DFT results

With DFT (r2SCAN), we obtain for PbRuO3 [I4/mcm] a formation energy of -1.17 eV/atom.
Calculations on monoclinic As$_{4}$Mg$_{4}$RbSc [P2/m] with LAK (remark: doubtful: it includes the strain energy of another functional's geometry) yield a formation energy of -0.73 eV/atom.
Calculations on monoclinic O$_{8}$Si$_{3}$Ti [C2/m] with DFT (PBEsol) (remark: doubtful: it includes the strain energy of another functional's geometry) yield a formation energy of -2.76 eV/atom.
With SevenNet-0 (machine-learned potential), we obtain for Hg3SSeTe [P3m1] a formation energy of -0.16 eV/atom.
Calculations on BiSbS3 [R3m] with MS2 (remark: doubtful: it includes the strain energy of another functional's geometry) yield a formation energy of -0.29 eV/atom.
Calculations on SrCaRu2O6 [I-42m] with DFT (PBEsol) yield a formation energy of -1.90 eV/atom.
Calculations on MnPtPdNi [Pmmm] with PET-OMat-S (machine-learned potential) yield a formation energy of -0.25 eV/atom.
Calculations on hexagonal Hg$_{5}$La [P6/mmm] with DFT (PBEsol) yield a formation energy of -0.23 eV/atom.
Calculations on trigonal GeSc$_{4}$Te$_{7}$ [P$\bar{3}$m1] with DFT (LDA) (remark: doubtful: it includes the strain energy of another functional's geometry) yield a formation energy of -0.98 eV/atom.
Experiment gives O2Sn (tetragonal, P42/mnm) a formation enthalpy of -577.63 kJ/mol (298 K). Calculations on tetragonal O$_{2}$Sn [P4$_{2}$/nmc] with DFT (PBEsol) yield a formation energy of -1.63 eV/atom.
Calculations on orthorhombic As$_{2}$Cu$_{8}$GdP$_{3}$ [Pmmn] with PBE+U yield a formation energy of -0.19 eV/atom.
Calculations on orthorhombic AlGa$_{3}$N$_{2}$Sb$_{2}$ [Cmm2] with DFT (PBEsol) yield a formation energy of -0.06 eV/atom.
With DFT (PBE), we obtain for Ga2AlPAs2 [P3m1] a formation energy of -0.42 eV/atom.
Calculations on MgFeO2 [P4/mmm] with DFT (PBEsol) yield a formation energy of -1.67 eV/atom.
With revPBE, we obtain for hexagonal Au$_{5}$Rb [P6/mmm] (remark: doubtful: it includes the strain energy of another functional's geometry) a formation energy of -0.18 eV/atom.
Calculations on tetragonal Si$_{3}$TaV$_{4}$ [I4/mcm] with rVV10 (remark: doubtful: it includes the strain energy of another functional's geometry) yield a formation energy of -0.39 eV/atom.